Simulation summary

| compound | method | remark | k_hop per path along the easiest direction (T = 25 °C) [s⁻¹] | k_hop per path along the easiest direction (T = 100 °C) [s⁻¹] | k_hop per path along the easiest direction (T = 250 °C) [s⁻¹] | k_hop per path along the easiest direction (T = 400 °C) [s⁻¹] |
|---|---|---|---|---|---|---|
| a single Au adatom on Cu(110) under 1.5% of biaxial compression | transition-state theory on r²SCAN+rVV10 | not checked against measurements | 120000 | 3.3e+06 | 1.4e+08 | 1.1e+09 |